DFT results

| formula | space group | case | theory | remark | computed minimum direct energy gap [eV] | observed |
|---|---|---|---|---|---|---|
| ScBAl2N4 | P3m1 | - | DFT (LDA) | - | 1.951 | - |
| greenockite (cadmium monosulfide) | - | - | GW (G0W0@PBE) | - | 1.888 | band gap 2.42 eV (bulk) |
| AlInO3 (aluminum indium oxide) | R3c, rhombohedral | on the lattice of ScInO3 | revTPSS | - | 1.662 | - |
| SbAlPAs | P3m1, trigonal | - | hybrid DFT (HSE06) | - | 0.888 | - |
| W2Se3Te | - | sheet | DFT (PBEsol) | - | 1.391 | - |
| ordered Al0.5In0.5N | R-3m, rhombohedral | +1.5% uniaxial strain along [0001] | GW (G0W0@PBEsol) | - | 3.377 | Al0.5In0.5N (alloy, wurtzite, P63mc): optical gap 2.56 eV (film, sputtered on sapphire, degenerate n-type 10^20-10^21 cm-3, Burstein-Moss shifted) |
| Sc2B3N5 | C2 | - | DFT (PBEsol) | - | 1.724 | - |
| La3ScO6 | R3 | - | B3LYP | - | 5.576 | - |
| RbPbI2Br | Pmmm | - | revTPSS | - | 2.372 | - |
| AlNbAs2Cl2 | - | sheet, on the lattice of AlNbAs2Br2 | DFT (PBEsol) | - | 0.762 | - |
| rhombohedral Bi2Se3 | R-3m | -0.8% biaxial strain in the (0001) plane | mBJ | - | 0.676 | unstrained Bi2Se3 (R-3m): band gap 0.3 eV (298 K) |
| ordered InTe0.5Se0.25S0.25 | P3m1, trigonal | -0.75% biaxial strain in the (0001) plane | HSE06@PBE | - | 0.878 | - |
| YScIn2N4 (yttrium scandium indium nitride) | Pmm2, orthorhombic | +1.6% uniaxial strain along [100] | GW (G0W0@PBE) | - | 1.875 | - |
| 4H-germanium | - | -1.2% biaxial strain in the (0001) plane | hybrid DFT (HSE06) | - | 0.441 | - |
| α-disodium carbonate | - | - | HSE06@PBE | - | 5.178 | - |
| Ge3P4 | P31c, trigonal | - | DFT (LDA) | doubtful: the gap is so narrow that the bands may be crossed or inverted | 0.146 | - |
| HfTiS4 | Pmmn | on the lattice of HfZrS4 | DFT (PBEsol) | - | 0.183 | - |
| Ca2ScTaO6 (calcium scandium tantalum oxide) | Pmm2, orthorhombic | - | DFT (PBE) | - | 3.064 | - |
| Sc2Ge2Se5 | P-3m1, trigonal | - | hybrid DFT (HSE06) | - | 1.199 | - |
| ordered Ga0.5Al0.5N | P3m1, trigonal | +3% biaxial strain in the (0001) plane | DFT (PBEsol) | - | 2.152 | - |
| ordered In0.5Al0.5GaS3 | Cm, monoclinic | +1.5% uniaxial strain along [010], other dimensions held | HSE06@PBE | - | 2.443 | - |
| In2AlPAs2 | Cm | - | PBE+D3(BJ) | - | 0.682 | - |
| SrTiO3 (strontium titanium trioxide) | Amm2, orthorhombic | - | GW (G0W0@PBE) | - | 4.036 | SrTiO3 (cubic perovskite): smallest direct gap 3.75 eV (Γ-Γ) |
| B3N2P | Amm2, orthorhombic | - | HSE06@PBE | - | 1.497 | - |
| AlGa2P3 (aluminum gallium phosphide) | I-4m2, tetragonal | - | DFT (PBE) | - | 1.785 | - |
| Sn3PtS8 (tin platinum sulfide) | R-3m, rhombohedral | +1.6% biaxial strain in the (0001) plane | DFT (r2SCAN) | - | 1.301 | - |
| Pb3SeO6 | Cmcm, orthorhombic | at 3 GPa | rVV10 | - | 1.498 | - |
| Ca2NI | R-3m, rhombohedral | -2% uniaxial strain along [11-20] | DFT (PBEsol) | - | 2.297 | - |
| Sr3ZrHfTiO9 | Amm2, orthorhombic | - | rSCAN | - | 3.418 | - |
| Cd3S2Se | P3m1 | -2% biaxial strain in the (10-10) plane | DFT (PBEsol) | - | 0.671 | - |
| TiO2 | P42/nmc | - | r2SCANh | - | 3.723 | TiO2 (anatase, I41/amd): smallest direct gap 3.5 eV |
| 2H-carborundum | P63mc, hexagonal | - | DFT (PBE) | - | 3.942 | SiC (3C, F-43m): smallest direct gap 6.0 eV (298 K) |